First-principles data

According to vdW-DF-cx, La3Pt4Zn3Cd (Cm) (remark: doubtful: it includes the strain energy of another functional's geometry) has an energy of mixing from La3Pt4Zn4 and La3Pt4Cd4 in the Immm structure of 3.935 meV/atom.